Computed values

1. RuCoSi2 in P4/mmm, (110) surface, 4.1 Å film: optB88-vdW mean density of states in a window of roughly ±0.2 eV centred on E<sub>F</sub> 0.737 states/eV per atom
2. fcc copper, (001)-oriented surface, 10.9 Å thick layer: DFT-PBE mean density of states in a window of roughly ±0.2 eV centred on E<sub>F</sub> 0.303 states/eV per atom
3. WTi in Cmmm, no. 65: DFT (LDA) mean density of states in a window of roughly ±0.2 eV centred on E<sub>F</sub> 1.301 states/eV per atom, Fermi velocity averaged over the Fermi surface 4.324 10⁵ m/s
4. ReMoSe<sub>4</sub> in Cm, no. 8, two-dimensional (2D) nanosheet, thickness of 2 layers: DFT (LDA) mean density of states in a window of roughly ±0.2 eV centred on E<sub>F</sub> 0.430 states/eV per atom
5. FeMnNi<sub>2</sub> in P4/mmm, no. 123, (110)-oriented surface, 3.7 Å thick layer: DFT-PBE (remark: doubtful) mean density of states in a window of roughly ±0.2 eV centred on E<sub>F</sub> 0.956 states/eV per atom, spin polarization P close to the Fermi level -49.84 %
6. LaSrI<sub>4</sub> in C2/c, no. 15, (001)-oriented surface, 9.3 Å thick layer: DFT-PBE mean density of states in a window of roughly ±0.2 eV centred on E<sub>F</sub> 0.720 states/eV per atom
7. nickel diarsenide (NiAs<sub>2</sub>), thin film exposing the (111) face, roughly 10 Å in thickness, outermost As sites occupied by Bi: DFT-r2SCAN mean density of states in a window of roughly ±0.2 eV centred on E<sub>F</sub> 0.625 states/eV per atom
8. cobalt metal (Co), thin film exposing the (10-10) face, thickness ≈ 11 Å: DFT-PBEsol mean density of states in a window of roughly ±0.2 eV centred on E<sub>F</sub> 0.926 states/eV per atom, spin polarization P close to the Fermi level -66.50 %, maximum site-projected spin moment 1.836 μ_B
9. Si2CGe in R3m, (11-20) surface, 10.0 Å film: DFT-PBEsol mean density of states in a window of roughly ±0.2 eV centred on E<sub>F</sub> 0.319 states/eV per atom
10. Th<sub>3</sub>Y in Pm-3m, no. 221, (111)-oriented surface, 5.7 Å thick layer: DFT-r2SCAN (remark: doubtful) mean density of states in a window of roughly ±0.2 eV centred on E<sub>F</sub> 1.454 states/eV per atom
11. ordered InP<sub>0.5</sub>Sb<sub>0.5</sub> in R3m, no. 160: DFT-PBE mean density of states in a window of roughly ±0.2 eV centred on E<sub>F</sub> 0.059 states/eV per atom
12. VInSe<sub>4</sub> in P2/m, no. 10, two-dimensional (2D) nanosheet, layer number N = 1: PBE+D3(BJ) mean density of states in a window of roughly ±0.2 eV centred on E<sub>F</sub> 0.593 states/eV per atom, spin polarization P close to the Fermi level 36.10 %, maximum site-projected spin moment 0.721 μ_B